DFT results

PET-OMAD-S (machine-learned potential) predicts that NaZnP (P4/nmm) (remark: without LO-TO splitting) has a top optical phonon of 296 cm-1.

PBEsol gives YSc2AlN4 (C2) an energy of formation of -1.71 eV/atom.

MACE-MPA-0 (machine-learned potential) gives PtPdNi2Ge4 (Pm) a volume of 15.3 Å³/atom.

PBEsol gives CsCl-type AuLi (Pm-3m) (remark: doubtful) a mean distance to the nearest neighbour of 2.667 Å and a mean distance from the Li site to its 8 nearest neighbours of 2.667 Å.

revPBE predicts that Mg3CdO4 (Pm-3m) (P = 1.5 GPa) has a calculated smallest direct gap of 3.274 eV.

PBEsol gives YPt2CdP (P4/nmm) a lattice constant a of 4.365 Å, a lattice constant c of 9.950 Å, a density of 10.91 g/cm³ and a mean distance to the nearest neighbour of 2.630 Å.

GW (G0W0 from PBEsol) predicts that ScAlN2 (R3m) has a calculated smallest direct gap of 4.212 eV.

PET-OMat-S (machine-learned potential) predicts that YNbO4 (Cmmm) has a shear modulus (Hill average) of 70.52 GPa and a Young's modulus (Hill average) of 185.2 GPa.

LDA gives Y2Se3 (Pnma) (+2% biaxial (001) strain at constant perpendicular cell length) a calculated smallest direct gap of 0.354 eV.

SevenNet-0 (machine-learned potential) gives KAgO (F-43m) a lowest optical phonon at the zone centre (negative if imaginary) of -57.97 cm⁻¹.

PBEsol gives In3Ga2P5 (R3m) an energy of formation of -0.25 eV/atom.

PBE gives Na2ZrWS4 (P-6m2) (+1.5% biaxial (11-20) strain at constant perpendicular cell length) a mean distance to the nearest neighbour of 2.610 Å, a shortest distance from Zr to its first shell of neighbours of 2.615 Å and a longest distance from Zr to its first shell of neighbours of 2.625 Å.